Calculated properties

## In4BrCl3, sheet
PBEsol results
remark: doubtful: the cell and its end members may not have kept one structure
mixing energy relative to isostructural InCl and InBr sheets: 5.871 meV atom⁻¹

## ordered InBr0.75Cl0.25, 2D sheet
PBE results
remark: doubtful: the cell and its end members may not have kept one structure
mixing energy relative to isostructural InCl and InBr sheets: 4.400 meV atom⁻¹